Calculations on Hf4Fe2PdPtSb4 (I-4, tetragonal) with LDA yield a volume per atom of 19.1 A^3/atom.

With PBEsol, we obtain for MoWFe6Si4 (I4/mmm) a volume per atom of 11.1 A^3/atom.

Calculations on Nb2Au (P4/nmm, tetragonal) with r2SCAN yield a volume per atom of 17.8 A^3/atom.

Calculations on Sc2Ni3Ge (P63/mmc, hexagonal) with PET-OMat-S (machine-learned potential) yield a volume per atom of 14.3 A^3/atom.